Relaxed structures from a DFT study of these cases:
- an N vacancy with added 2 H near the interface of Al2O3 on Al0.25Ga0.75N(0001)
- an N vacancy near the interface of Al2O3 on Al0.25Ga0.75N(0001)

They can include metastable forms and reference structures, such as a clean host or a free molecule. Learned potentials proposed many of the starting structures, and made any amorphous part.

A periodic cell (Al71Ga56H6N74O79, charge -3), relaxed in HSE06:
286
Lattice="11.4785 0 0 -0.4415 11.47 0 -0.3357 -0.4538 23.5157" pbc="T T T"
N 3.494 0.885 0.002
N 5.582 3.179 0.029
N 0.799 10.094 0.044
N 8.728 2.398 0.143
N 2.531 3.998 0.109
N 10.954 4.798 0.096
N 7.848 5.497 0.06
N 0.36 1.684 0.181
N 4.719 6.293 0.176
N 6.927 8.596 0.172
N 3.954 9.335 0.235
N 6.541 0.166 0.298
N 1.741 7.082 0.258
N 10.044 7.846 0.307
N 9.113 10.921 0.308
Al 5.177 1.457 0.719
Ga 2.186 2.178 0.719
Ga 10.483 3.009 0.743
Ga 7.354 3.718 0.685
Ga 2.568 10.624 0.747
Ga 4.323 4.469 0.753
Ga 1.226 5.255 0.795
Ga 9.579 6.002 0.801
Ga 6.54 6.766 0.771
Al 3.494 7.573 0.826
Ga 0.36 8.351 0.837
Al 5.672 9.838 0.848
Ga 10.955 11.343 0.794
Al 8.287 0.719 0.874
Ga 8.672 9.093 0.892
N 5.18 1.387 2.649
N 8.25 0.679 2.742
N 2.162 2.164 2.678
N 10.526 2.966 2.687
N 7.407 3.723 2.669
N 4.324 4.487 2.701
N 1.247 5.298 2.738
N 9.619 6.01 2.746
N 6.53 6.796 2.717
N 3.406 7.551 2.703
N 5.673 9.886 2.721
N 2.557 10.661 2.693
N 10.953 11.37 2.726
N 0.399 8.3 2.767
N 8.733 9.087 2.799
Al 6.512 0.175 3.333
Al 3.451 0.923 3.327
Ga 5.645 3.188 3.313
Ga 2.56 3.969 3.343
Ga 4.759 6.278 3.349
Ga 3.88 9.357 3.328
Ga 0.378 1.693 3.357
Ga 8.745 2.471 3.351
Ga 10.958 4.742 3.377
Ga 7.838 5.499 3.355
Al 1.691 7.04 3.364
Ga 10.077 7.802 3.382
Ga 6.961 8.576 3.405
Ga 0.811 10.111 3.383
Ga 9.173 10.886 3.394
N 6.541 0.161 5.215
N 3.42 0.878 5.217
N 5.661 3.204 5.248
N 1.678 7.028 5.249
N 0.337 1.713 5.295
N 8.802 2.468 5.292
N 2.563 3.964 5.275
N 10.94 4.699 5.319
N 7.824 5.534 5.295
N 4.811 6.305 5.29
N 10.047 7.83 5.319
N 7.005 8.552 5.341
N 3.863 9.366 5.252
N 0.828 10.115 5.304
N 9.192 10.83 5.33
Ga 8.3 0.67 5.929
Ga 5.186 1.411 5.904
Al 10.529 2.946 5.946
Ga 7.426 3.718 5.921
Ga 4.338 4.49 5.895
Ga 1.243 5.242 5.947
Ga 9.619 6.016 5.924
Al 6.543 6.797 5.912
Ga 3.442 7.575 5.918
Ga 0.367 8.322 5.943
Al 8.75 9.081 5.937
Ga 5.639 9.859 5.922
Al 2.567 10.606 5.899
Ga -0.064 -0.086 5.974
Ga 2.135 2.17 5.979
N 2.575 10.499 7.735
N 5.2 1.425 7.804
N 10.531 2.899 7.838
N 4.301 4.478 7.814
N 6.555 6.797 7.786
N 8.77 9.098 7.822
N 5.594 9.853 7.85
N -0.019 -0.054 7.913
N 8.322 0.698 7.862
N 2.107 2.219 7.909
N 7.464 3.688 7.854
N 1.264 5.222 7.895
N 9.632 6.003 7.852
N 3.451 7.586 7.851
N 0.354 8.296 7.872
Ga 4.775 6.276 8.42
Ga 6.513 0.191 8.518
Al 8.785 2.439 8.453
Ga 5.64 3.186 8.457
Al 2.594 3.958 8.488
Ga 10.932 4.709 8.498
Ga 7.854 5.507 8.468
Ga 1.695 7.043 8.515
Ga 10.07 7.788 8.508
Ga 6.972 8.617 8.452
Al 3.853 9.352 8.487
Ga 0.863 10.084 8.546
Ga 9.234 10.893 8.513
Al 0.405 1.694 8.561
Ga 3.45 0.793 8.721
N 8.824 2.478 10.328
N 4.801 6.276 10.325
N 6.509 0.201 10.427
N 5.652 3.283 10.373
N 2.658 4.11 10.359
N 7.833 5.531 10.408
N 6.955 8.694 10.378
N 3.848 9.33 10.378
N 9.275 10.902 10.45
N 0.373 1.743 10.473
N 10.883 4.713 10.464
N 1.684 7.04 10.479
N 10.049 7.753 10.452
N 0.848 9.981 10.494
Ga 7.43 3.692 10.889
Ga 1.237 5.221 10.894
Ga 6.52 6.862 10.949
Ga 8.281 0.688 11.021
Ga 4.766 1.55 11.03
Al 10.516 2.934 11.02
Al 4.411 4.554 10.965
Ga 3.502 7.544 11.014
Ga 8.762 9.138 10.987
Al 5.568 9.937 10.973
Ga 2.334 2.226 11.144
Ga 0.33 8.253 11.129
Ga 0.062 -0.123 11.155
Ga 9.545 6.005 11.154
Al 2.564 10.593 11.202
H 2.217 0.562 11.555
H 4.418 0.051 11.745
H 8.402 0.782 12.566
O 4.829 4.768 12.717
O 1.086 5.097 12.736
O 6.612 7.259 12.739
O 5.381 9.732 12.72
O 7.434 3.412 12.757
O 3.837 7.295 12.829
O 9.056 8.973 12.826
O 10.439 3.022 12.87
O 9.032 6.125 13.013
O -0.256 10.777 13.001
O 4.792 2.131 13.111
O 1.877 2.629 13.108
O 0.201 7.937 13.069
O 2.526 10.501 13.131
Al 8.153 7.65 13.542
Al 5.806 3.462 13.558
Al 8.833 2.86 13.725
Al 0.52 3.639 13.684
Al 5.276 8.138 13.676
Al 4.212 10.614 13.739
Al 0.811 6.454 13.809
Al 3.95 5.823 13.925
Al 10.574 9.27 13.898
Al 3.323 2.366 14.057
Al 1.158 11.17 14.192
O 8.664 1.317 14.647
O -0.376 5.453 14.681
O 2.331 6.214 14.74
O 5.521 0.286 14.808
Al 9.312 5.72 14.788
O 6.961 8.506 14.763
O 3.976 3.939 14.885
O 4.282 9.217 14.863
O 5.095 6.688 14.955
O 9.537 7.599 15.03
O 0.413 0.816 15.072
O 3.045 0.882 15.058
O 6.601 2.962 15.122
O 9.025 3.959 15.066
O 9.455 10.202 15.109
O 0.701 9.701 15.182
Al 10.145 0.451 15.259
Al 6.986 1.087 15.381
O 0.754 3.4 15.445
O 7.526 5.842 15.567
Al 7.989 9.519 15.815
Al 6.483 7.214 16.006
Al 7.49 4.141 16.196
Al 4.465 0.761 16.284
Al -0.165 4.755 16.371
O 7.265 10.998 16.381
Al 0.528 1.938 16.535
Al 2.284 6.362 16.492
Al 4.005 9.013 16.532
Al 4.346 3.98 16.61
O 10.296 1.268 16.8
O 2.465 8.116 16.787
Al 0.959 9.155 16.799
O 9.715 5.702 16.89
Al 9.603 7.485 16.911
O 6.117 1.314 16.996
O 7.96 8.198 17.023
O 3.845 2.351 17.109
O 0.711 6.083 17.057
O 5.279 7.933 17.233
O 5.929 4.476 17.285
O 10.792 8.763 17.334
O 3.908 10.659 17.269
O 3.265 5.192 17.389
O -0.258 3.405 17.588
O 8.465 3.696 17.692
Al 7.147 0.279 17.879
O 1.499 1.36 18.004
Al 9.593 2.38 17.955
O 1.557 9.839 18.389
O 8.457 1.093 18.639
Al 9.067 5.242 18.582
Al 3.258 2.259 18.77
O 9.713 7.139 18.924
Al 5.05 7.591 18.949
Al 10.256 9.19 19.001
Al 1.5 -0.056 19.107
Al 5.883 4.561 19.094
O 5.88 10.706 19.052
O 2.094 3.598 19.232
O 8.669 10.026 19.237
Al 4.056 10.586 19.164
O -0.649 10.922 19.192
Al 0.26 3.346 19.339
Al 2.913 5.236 19.269
O 3.733 8.746 19.275
O 4.648 5.939 19.389
O 1.695 6.585 19.426
O 3.391 0.553 19.451
O 10.523 2.053 19.5
O 4.777 3.204 19.548
O 10.628 4.837 19.541
Al 1.94 8.388 19.53
Al 9.816 0.381 19.552
O 7.528 5.125 19.605
Al -0.176 6.577 19.681
Al 7.082 9.614 19.706
O 6.482 8.02 19.805
O 0.123 8.443 19.968
O 1.574 -0.32 21.017
O 6.708 2.004 21.22
O 0.537 3.505 21.221
O 3.032 5.033 21.189
O 3.978 10.552 21.171
O 9.267 0.524 21.283
O 2.049 8.622 21.347
O 3.404 2.202 21.439
Al 5.217 2.852 21.424
O 5.793 4.674 21.424
Al 3.181 0.385 21.54
O 8.927 3.765 21.48
Al 7.588 5.045 21.53
O 10.826 6.296 21.46
O 7.206 9.687 21.482
O 8.011 6.848 21.604
O 4.818 7.575 21.598
O 10.004 9.199 21.605
Al 0.469 9.531 21.617
Al 2.232 3.546 21.745
Al 10.589 4.471 21.688
Al 6.618 7.998 21.747
Al 8.325 2.039 21.768
Al 4.468 5.821 21.818
Al 3.673 8.945 21.887
Al 9.626 7.459 21.998
Al 8.726 10.392 22.008
H 0.021 1.212 22.678
H 6.235 -0.305 22.791
H 1.369 6.647 22.755

A periodic cell (Al71Ga56H6N74O79, charge -3), relaxed in HSE06:
286
Lattice="11.4785 0 0 -0.4415 11.47 0 -0.3357 -0.4538 23.5157" pbc="T T T"
N 3.501 0.888 0
N 5.587 3.183 0.025
N 0.804 10.095 0.045
N 8.739 2.402 0.137
N 2.534 4.001 0.104
N 10.96 4.801 0.097
N 7.854 5.501 0.056
N 0.369 1.684 0.182
N 4.723 6.298 0.177
N 6.935 8.596 0.167
N 3.958 9.337 0.231
N 6.551 0.167 0.293
N 1.747 7.085 0.261
N 10.051 7.848 0.308
N 9.123 10.921 0.306
Al 5.187 1.459 0.713
Ga 2.194 2.181 0.718
Ga 10.493 3.01 0.741
Ga 7.364 3.721 0.677
Ga 4.327 4.472 0.747
Ga 2.575 10.626 0.746
Ga 1.232 5.258 0.797
Ga 9.586 6.004 0.802
Ga 6.547 6.767 0.769
Al 3.5 7.577 0.829
Ga 0.367 8.353 0.841
Al 5.678 9.836 0.84
Ga 10.964 11.343 0.797
Al 8.3 0.721 0.866
Ga 8.679 9.094 0.891
N 5.197 1.389 2.641
N 8.273 0.679 2.732
N 2.176 2.164 2.678
N 10.544 2.966 2.686
N 7.428 3.726 2.657
N 4.331 4.491 2.693
N 1.26 5.299 2.741
N 9.635 6.011 2.747
N 6.543 6.794 2.714
N 3.417 7.554 2.708
N 5.684 9.88 2.712
N 2.571 10.662 2.693
N 10.971 11.368 2.73
N 0.414 8.303 2.773
N 8.748 9.086 2.799
Al 6.536 0.169 3.309
Al 3.467 0.925 3.322
Ga 8.762 2.472 3.345
Ga 5.664 3.199 3.29
Ga 2.573 3.968 3.345
Ga 4.772 6.279 3.347
Ga 3.892 9.359 3.332
Ga 0.395 1.691 3.361
Ga 10.973 4.741 3.38
Ga 7.854 5.5 3.353
Al 1.704 7.04 3.37
Ga 10.093 7.803 3.387
Ga 6.975 8.574 3.401
Ga 0.832 10.111 3.394
Ga 9.192 10.884 3.394
N 6.583 0.142 5.18
N 3.449 0.882 5.212
N 5.688 3.226 5.216
N 0.361 1.708 5.302
N 8.825 2.467 5.286
N 2.579 3.959 5.279
N 10.961 4.695 5.324
N 7.847 5.536 5.292
N 4.826 6.304 5.288
N 1.693 7.024 5.257
N 10.072 7.828 5.325
N 7.026 8.546 5.335
N 3.878 9.368 5.259
N 0.862 10.115 5.319
N 9.222 10.823 5.329
Ga 5.246 1.42 5.832
Ga 8.328 0.666 5.917
Ga 7.448 3.719 5.914
Ga 4.356 4.487 5.891
Ga 9.64 6.014 5.928
Al 6.562 6.793 5.909
Ga 3.459 7.572 5.918
Al 8.77 9.075 5.936
Ga 5.662 9.856 5.91
Al 2.598 10.619 5.918
Ga -0.037 -0.093 5.985
Ga 2.159 2.165 5.984
Al 10.552 2.941 5.951
Ga 1.262 5.237 5.958
Ga 0.389 8.324 5.957
N 5.324 1.446 7.699
N 8.369 0.691 7.845
N 10.561 2.889 7.844
N 7.497 3.693 7.847
N 4.314 4.47 7.811
N 6.568 6.788 7.784
N 3.462 7.588 7.85
N 8.787 9.085 7.821
N 5.618 9.846 7.836
N 2.623 10.556 7.769
N 0.01 -0.069 7.926
N 2.137 2.197 7.927
N 1.287 5.207 7.908
N 9.657 6 7.856
N 0.384 8.308 7.892
Al 8.807 2.433 8.448
Ga 5.672 3.188 8.439
Ga 4.787 6.27 8.416
Ga 6.986 8.606 8.448
Ga 6.563 0.184 8.488
Al 2.618 3.939 8.517
Ga 10.95 4.699 8.508
Ga 7.874 5.505 8.47
Ga 1.709 7.032 8.524
Ga 10.093 7.784 8.513
Al 3.878 9.354 8.476
Ga 9.256 10.878 8.506
Ga 3.578 0.888 8.635
Al 0.42 1.673 8.584
Ga 0.904 10.099 8.591
H 2.575 0.272 10.071
N 8.814 2.47 10.321
N 4.793 6.267 10.322
N 6.576 0.159 10.391
N 5.646 3.279 10.362
N 2.664 4.055 10.39
N 7.828 5.515 10.411
N 6.945 8.668 10.375
N 3.839 9.328 10.364
N 9.268 10.863 10.439
N 0.315 1.691 10.501
N 10.888 4.692 10.473
N 1.68 7.013 10.488
N 10.04 7.726 10.457
N 0.817 9.943 10.557
Ga 4.754 1.474 10.792
Ga 7.418 3.673 10.886
Ga 1.251 5.183 10.908
Ga 8.303 0.67 11.016
Al 10.493 2.919 11.033
Al 4.407 4.541 10.965
Ga 6.513 6.844 10.954
Ga 3.496 7.537 11
Ga 8.748 9.109 10.982
Al 5.57 9.934 10.957
Ga 0.314 8.211 11.15
Ga -0.001 -0.164 11.166
Ga 2.261 2.107 11.196
Ga 9.539 5.982 11.158
Al 2.543 10.569 11.193
H 4.406 0.033 11.612
H 8.457 0.776 12.559
O 7.407 3.382 12.749
O 4.824 4.771 12.717
O 1.075 5.089 12.749
O 6.588 7.279 12.739
O 5.343 9.762 12.708
O 3.818 7.304 12.82
O 9.044 8.974 12.826
O 10.407 3.03 12.88
O 4.72 2.121 13.045
O 9.008 6.126 13.014
O -0.286 10.796 13.022
O 0.187 7.934 13.089
O 2.484 10.64 13.065
O 1.802 2.597 13.154
Al 5.765 3.419 13.525
Al 8.132 7.656 13.543
Al 8.803 2.856 13.725
Al 0.477 3.649 13.709
Al 5.244 8.164 13.667
Al 4.181 10.667 13.721
Al 0.796 6.446 13.817
Al 3.94 5.828 13.916
Al 10.556 9.276 13.903
Al 3.288 2.353 14.037
Al 1.564 -0.256 14.21
O 8.64 1.319 14.657
O -0.4 5.444 14.679
O 2.32 6.218 14.74
O 5.501 0.312 14.804
Al 9.286 5.722 14.787
O 6.935 8.526 14.762
O 4.218 9.254 14.833
O 3.946 3.927 14.873
O 5.066 6.717 14.952
O 9.518 7.601 15.029
O 0.381 0.827 15.101
O 3.025 0.873 15.065
O 6.564 2.958 15.108
O 8.987 3.962 15.061
O 9.439 10.205 15.118
O 0.707 9.723 15.178
Al 10.116 0.457 15.278
Al 6.965 1.097 15.386
O 0.722 3.409 15.468
O 7.5 5.851 15.563
Al 7.968 9.527 15.819
Al 6.463 7.227 15.998
Al 7.457 4.144 16.183
Al 4.445 0.77 16.288
Al -0.188 4.763 16.381
O 7.245 11.007 16.386
Al 2.268 6.369 16.491
Al 3.984 9.026 16.511
Al 0.496 1.95 16.557
Al 4.319 3.977 16.596
O 10.265 1.274 16.82
O 2.451 8.123 16.784
Al 0.95 9.169 16.797
O 9.695 5.708 16.887
Al 9.59 7.492 16.91
O 6.099 1.322 17.002
O 0.691 6.098 17.05
O 7.943 8.203 17.02
O 3.823 2.352 17.113
O 5.262 7.955 17.222
O 5.904 4.476 17.272
O 10.781 8.774 17.327
O 3.897 10.664 17.265
O 3.246 5.194 17.382
O -0.287 3.414 17.602
O 8.438 3.704 17.686
Al 7.128 0.287 17.884
O 1.474 1.373 18.021
Al 9.563 2.391 17.969
O 1.549 9.849 18.388
Al 9.052 5.248 18.578
O 8.433 1.101 18.655
Al 3.252 2.267 18.78
O 9.706 7.149 18.917
Al 5.041 7.6 18.938
Al 10.249 9.195 18.998
Al 1.49 -0.049 19.112
Al 5.872 4.566 19.081
O 5.867 10.707 19.053
O 2.085 3.607 19.236
O 8.661 10.031 19.228
Al 4.044 10.588 19.161
O -0.658 10.927 19.196
Al 0.247 3.348 19.345
Al 2.907 5.243 19.266
O 3.724 8.75 19.276
O 3.382 0.558 19.449
O 4.641 5.946 19.373
O 1.687 6.589 19.419
Al 9.804 0.384 19.55
O 10.501 2.061 19.51
O 4.773 3.209 19.547
O 10.614 4.845 19.541
Al 1.932 8.393 19.526
O 7.515 5.132 19.599
Al -0.184 6.582 19.677
Al 7.075 9.618 19.702
O 6.475 8.024 19.797
O 0.118 8.448 19.962
O 1.57 -0.316 21.02
O 6.711 2.012 21.217
O 0.532 3.51 21.221
O 3.03 5.042 21.187
O 3.972 10.555 21.168
O 9.263 0.523 21.283
O 2.044 8.623 21.344
O 3.402 2.207 21.434
Al 5.219 2.858 21.423
O 5.789 4.681 21.425
Al 3.179 0.388 21.54
O 8.925 3.773 21.477
Al 7.584 5.05 21.526
O 10.828 6.302 21.458
O 7.207 9.687 21.478
O 8.013 6.852 21.598
O 4.818 7.578 21.596
O 10.004 9.2 21.604
Al 0.467 9.534 21.618
Al 2.23 3.552 21.739
Al 10.586 4.478 21.689
Al 6.619 7.999 21.742
Al 8.329 2.043 21.762
Al 4.466 5.826 21.821
Al 3.67 8.946 21.882
Al 9.628 7.462 22
Al 8.727 10.391 22.007
H 0.03 1.209 22.679
H 6.246 -0.306 22.786
H 1.374 6.651 22.759

A periodic cell (Al71Ga56H4N74O79, charge +3), relaxed in r2SCAN:
284
Lattice="11.4785 0 0 -0.4415 11.47 0 -0.3357 -0.4538 23.5157" pbc="T T T"
N 3.482 0.916 0.025
N 5.586 3.2 0.029
N 2.533 4.004 0.059
N 7.876 5.512 0.087
N 0.804 10.102 0.081
N 0.359 1.693 0.213
N 8.746 2.417 0.181
N 10.969 4.793 0.201
N 4.721 6.313 0.221
N 6.93 8.621 0.189
N 6.539 0.186 0.328
N 1.745 7.088 0.283
N 10.06 7.849 0.322
N 3.952 9.357 0.262
N 9.12 10.949 0.312
Al 5.18 1.468 0.734
Ga 2.173 2.204 0.735
Ga 7.376 3.739 0.718
Ga 10.49 2.998 0.81
Ga 4.314 4.486 0.759
Ga 1.258 5.262 0.83
Ga 6.557 6.788 0.787
Ga 2.564 10.634 0.78
Ga 10.955 11.346 0.817
Al 8.29 0.729 0.896
Ga 9.587 6.024 0.857
Al 3.493 7.595 0.857
Ga 0.365 8.358 0.866
Ga 8.682 9.113 0.893
Al 5.673 9.854 0.872
N 5.175 1.393 2.678
N 2.157 2.168 2.709
N 10.523 2.961 2.745
N 7.402 3.721 2.702
N 4.317 4.481 2.72
N 6.533 6.791 2.74
N 3.403 7.555 2.74
N 2.556 10.666 2.737
N 8.248 0.678 2.775
N 1.255 5.295 2.774
N 9.621 6.008 2.795
N 0.402 8.296 2.803
N 8.737 9.085 2.812
N 5.668 9.887 2.759
N 10.954 11.365 2.759
Al 6.51 0.175 3.344
Al 3.447 0.928 3.341
Ga 5.641 3.19 3.325
Ga 4.76 6.278 3.348
Ga 3.877 9.353 3.348
Ga 0.371 1.684 3.37
Ga 8.739 2.467 3.373
Ga 2.556 3.969 3.358
Ga 10.961 4.74 3.401
Ga 7.837 5.498 3.375
Al 1.692 7.038 3.387
Ga 10.077 7.803 3.396
Ga 6.965 8.569 3.404
Ga 0.808 10.104 3.4
Ga 9.172 10.88 3.398
N 6.531 0.151 5.253
N 3.412 0.872 5.276
N 0.319 1.696 5.331
N 8.792 2.456 5.332
N 5.652 3.192 5.295
N 2.548 3.955 5.313
N 7.817 5.515 5.33
N 4.803 6.287 5.312
N 1.672 7.01 5.286
N 10.043 7.81 5.346
N 3.847 9.35 5.301
N 0.827 10.097 5.349
N 10.934 4.679 5.362
N 7.003 8.526 5.359
N 9.188 10.809 5.353
Ga 8.31 0.653 5.909
Ga 5.194 1.405 5.881
Ga 2.094 2.175 5.933
Ga 7.428 3.709 5.927
Ga 4.324 4.489 5.888
Ga 9.611 5.999 5.931
Al 6.535 6.772 5.918
Ga 3.436 7.543 5.921
Ga 0.352 8.295 5.943
Al 8.745 9.054 5.933
Ga 5.643 9.821 5.891
Al 2.555 10.583 5.898
Ga -0.077 -0.109 5.969
Al 10.513 2.931 5.966
Ga 1.222 5.236 5.959
N 4.269 4.459 7.838
N 6.533 6.749 7.816
N 8.765 9.051 7.832
N 5.596 9.804 7.845
N 2.575 10.541 7.812
N -0.033 -0.085 7.94
N 8.32 0.662 7.869
N 5.183 1.397 7.885
N 10.511 2.857 7.89
N 7.444 3.652 7.9
N 1.246 5.187 7.939
N 9.617 5.968 7.881
N 3.438 7.567 7.885
N 0.356 8.269 7.898
N 2.069 2.187 7.95
Ga 3.389 0.856 8.327
Ga 6.564 0.098 8.404
Ga 5.628 3.225 8.399
Ga 4.76 6.251 8.443
Ga 6.981 8.553 8.434
Al 8.76 2.395 8.48
Al 2.569 3.948 8.478
Ga 10.904 4.678 8.518
Ga 7.849 5.48 8.49
Ga 1.68 7.006 8.523
Ga 10.066 7.746 8.516
Al 3.869 9.316 8.457
Ga 0.812 10.04 8.533
Ga 9.218 10.831 8.491
Al 0.34 1.649 8.575
N 6.522 0.09 10.376
O 3.432 0.758 10.393
N 8.773 2.39 10.373
N 5.55 3.193 10.394
N 2.634 3.951 10.382
N 4.759 6.194 10.382
N 6.952 8.618 10.373
N 3.866 9.359 10.358
N 9.243 10.821 10.433
N 10.855 4.64 10.494
N 7.804 5.462 10.456
N 1.694 6.97 10.514
N 10.07 7.703 10.47
N 0.884 9.996 10.498
N 0.358 1.639 10.588
Ga 5.241 1.386 10.66
Ga 7.391 3.641 10.934
Ga 1.198 5.149 10.911
Al 4.339 4.487 11.05
Ga 6.499 6.8 10.976
Ga 3.496 7.541 10.983
Ga 8.758 9.052 11
Al 5.618 9.824 10.951
Ga 8.323 0.6 11.09
Ga 2.133 2.231 11.095
Al 10.437 2.889 11.095
Al 2.567 10.492 11.133
Ga 9.538 5.962 11.199
Ga 0.339 8.202 11.175
Ga -0.488 11.203 11.19
H 8.29 0.477 12.61
O 2.94 2.206 12.702
O 7.157 3.216 12.714
O 6.544 7.282 12.746
O 5.344 9.952 12.674
O 4.684 4.604 12.836
O 1.013 4.906 12.757
O 3.88 7.499 12.801
O 9.037 8.9 12.825
O 10.246 3.016 12.921
O -0.244 10.548 12.947
O 2.598 10.788 12.907
O 9.033 6.069 13.074
O 0.222 7.775 13.063
Al 8.108 7.605 13.55
Al 5.308 8.393 13.691
Al 4.233 10.978 13.724
Al 8.525 2.928 13.85
Al 5.565 3.163 13.757
Al 0.102 3.803 13.832
Al 4.077 6.034 13.788
Al 0.904 6.347 13.821
O 5.536 1.108 13.956
Al 10.514 9.119 13.992
Al 1.073 10.996 14.175
Al 2.818 2.34 14.399
O 8.523 1.306 14.586
O 2.475 6.072 14.621
O 6.94 8.567 14.705
O -0.251 5.295 14.83
O 0.317 0.71 14.884
O 1.246 2.997 14.92
Al 9.349 5.762 14.883
O 4.426 9.636 14.874
O 4.146 3.383 15.004
O 5.043 6.867 14.98
O 9.612 7.631 15.002
Al 10.042 0.505 15.128
O 2.955 0.669 15.129
O 6.771 3.11 15.059
O 9.05 4.03 15.085
O 0.654 9.508 15.127
O 9.351 10.248 15.101
Al 6.807 1.209 15.324
O 7.531 5.95 15.618
Al 7.847 9.666 15.775
Al 6.474 7.327 16.036
Al 7.467 4.242 16.241
O 6.895 11.035 16.236
Al 0.543 1.907 16.329
Al 2.553 6.476 16.35
O 10.264 1.562 16.543
Al 4.102 9.221 16.521
O 2.69 8.208 16.574
Al 4.362 3.793 16.733
Al -0.089 5.177 16.703
O 0.826 6.682 16.733
Al 0.936 8.79 16.748
Al 3.278 0.715 16.906
O 6.123 1.591 16.916
O 9.752 5.874 16.855
Al 9.522 7.654 16.908
O 7.898 8.329 16.962
O 5.315 8.087 17.242
O 0.321 3.552 17.286
O 5.921 4.474 17.307
O 3.213 5.142 17.308
O 10.711 8.861 17.338
O 3.808 10.752 17.376
O 1.538 0.849 17.465
O 3.666 2.356 17.478
O 8.54 3.839 17.673
Al 6.96 0.401 17.793
Al 9.424 2.361 17.839
O 1.513 9.651 18.34
O 8.443 1.041 18.494
Al 9.067 5.381 18.595
O 9.647 7.205 18.938
Al 1.497 -0.201 19.002
Al 5.062 7.66 18.951
Al 10.238 9.239 19.029
Al 5.943 4.657 19.125
O 10.804 4.982 19.106
O 5.835 10.807 19.05
O 10.572 2.144 19.202
Al 0.309 3.454 19.207
O -0.655 10.976 19.163
Al 3.515 2.354 19.283
O 2.159 3.581 19.345
Al 2.921 5.289 19.251
O 4.654 5.978 19.296
O 1.656 6.584 19.339
O 3.724 8.762 19.329
O 8.664 10.086 19.262
Al 4.044 10.59 19.266
O 3.272 0.533 19.357
Al 9.813 0.427 19.501
O 7.572 5.199 19.621
Al 1.934 8.37 19.578
O 4.988 3.248 19.678
Al -0.211 6.638 19.716
Al 7.058 9.726 19.722
O 6.487 8.11 19.807
O 0.091 8.441 20.011
O 1.562 -0.373 20.998
O 0.469 3.583 21.143
O 9.35 0.606 21.247
O 3.059 5.09 21.171
O 3.93 10.59 21.186
O 6.782 2.003 21.262
O 3.373 2.193 21.277
O 10.72 6.211 21.404
O 2.035 8.578 21.387
Al 5.36 2.921 21.548
O 8.973 3.801 21.464
O 5.835 4.762 21.471
O 7.189 9.78 21.501
Al 3.103 0.367 21.618
Al 7.626 5.113 21.573
O 7.996 6.905 21.622
O 4.825 7.602 21.606
O 9.997 9.219 21.627
Al 2.192 3.602 21.672
Al 0.456 9.52 21.663
Al 8.387 2.072 21.815
Al 6.619 8.067 21.755
Al 10.593 4.446 21.871
Al 4.475 5.864 21.881
Al 3.661 8.95 21.912
Al 9.615 7.476 22.014
Al 8.742 10.453 22
H -0.001 1.219 22.707
H 6.252 -0.292 22.819
H 1.393 6.659 22.777
